DFT results

CdInRh (Imma)
functional: DFT (LDA)
formation energy: -0.28 eV per atom

lithium aluminum ditelluride (I-42d)
functional: DFT (r2SCAN)
formation energy: -0.86 eV per atom

F$_{3}$NSr$_{3}$ (Pm-3m)
functional: DFT (r2SCAN)
formation energy: -2.94 eV per atom

ordered Ta$_{0.75}$Nb$_{0.25}$As$_{0.25}$P$_{0.75}$ (Cm)
functional: optB88-vdW
remark: doubtful: it includes the strain energy of another functional's geometry
formation energy: -0.82 eV per atom

Ca3Zn3Bi2SbH3 (R3)
functional: LAK
remark: doubtful: it includes the strain energy of another functional's geometry
formation energy: -0.46 eV per atom

CaMgS2 (P4/mmm)
functional: r2SCAN+D4
formation energy: -2.04 eV per atom

Eu4O4SeS (C2/m)
functional: DFT (r2SCAN)
formation energy: -2.83 eV per atom

ordered Ba$_{0.75}$Sr$_{0.25}$GaSi (P-6m2)
functional: WC
remark: doubtful: it includes the strain energy of another functional's geometry
formation energy: -0.47 eV per atom